At the rVV10 level, delafossite ScCuO2 (space group R-3m) (-2.4% uniaxial strain along [1-100], other dimensions held) shows an energy relative to the unstrained cell of 5.494 meV/atom and a uniaxial stress, positive in tension of -5.215 GPa.
According to HISS, L12 AlPt3 has a computed band gap of 0.0 eV.
According to r2SCAN+SOC, ZrMoW2N2 (zirconium molybdenum tungsten nitride) (space group Amm2) has a formation energy of -0.4 eV per atom.
According to DFT (r2SCAN), SnGe2Si5 (space group Pmm2) (-1.2% biaxial strain parallel to (100)) has an energy relative to the unstrained cell of 3.831 meV/atom and a mean in-plane stress, positive in tension of -2.315 GPa.
At the HISS level, LaPdSiN (space group P4/nmm) shows a density of states within about 0.2 eV of the Fermi level of 0.286 states/eV per atom.
At the rMS-RPBEl level, ScNi2Pb intermetallic (space group Fm-3m) shows a formation energy of -0.3 eV per atom.
According to DFT (PBEsol), Rb4SnP2 (rubidium tin phosphide) (space group R-3m) has an elastic constant C33 of 13.90 GPa, an elastic constant C44 of 5.57 GPa, a Poisson's ratio (Hill average) of 0.281, a longitudinal speed of sound in a polycrystal of 2.518 km/s, a transverse speed of sound in a polycrystal of 1.390 km/s and an elastic Debye temperature of 134.4 K.
According to hybrid DFT (HSE06), magnesium orthostannate (space group Imma) has a lowest optical phonon at the zone centre (negative if imaginary) of 115.1 cm⁻¹.